Compound	Symmetry	System	Theory	Remark	Result
In2AlAs3	I-4m2	neutral arsenic vacancy (next to 4 In), 30 atoms/cell	r²SCAN	doubtful: the moment doesn't fit the electron count, so bands are partly filled on this k-mesh	net spin moment of the cell 0.742 μB; largest spin moment on one atom 0.047 μB
BiSbSe3	R3m	germanium-on-antimony substitution, 1 out of 7	PBE0	doubtful	net spin moment of the cell 1 μB
beta-Ge3N4	-	neutral nitrogen vacancy (site 2 of 2), 28 atoms/cell	LDA	doubtful	net spin moment of the cell 0.323 μB; largest spin moment on one atom 0.069 μB
monoclinic NaOH	-	fluorine-on-oxygen substitution, +0.75% equibiaxial strain parallel to (010), F doping level 25%	PBEsol	-	net spin moment of the cell 1 μB; largest spin moment on one atom 0.248 μB
GeSi5N8	Pm	neutral Si vacancy (site 3 of 5), 28-atom cell	r²SCAN	doubtful	net spin moment of the cell 4 μB; largest spin moment on one atom 0.735 μB
body-centered tetragonal ZnO	-	nitrogen-on-oxygen substitution, 1 out of 16	r²SCAN	-	net spin moment of the cell 1 μB; largest spin moment on one atom 0.362 μB
Si2GeSn	P3m1	gallium-on-silicon substitution (next to 1 Si and 3 Sn), 1 out of 18	r²SCAN	doubtful	net spin moment of the cell 0.371 μB; largest spin moment on one atom 0.033 μB
HgZnSeTe	P3m1	neutral interstitial mercury, 36 atoms/cell	PBEsol	doubtful	net spin moment of the cell 0.234 μB; largest spin moment on one atom 0.054 μB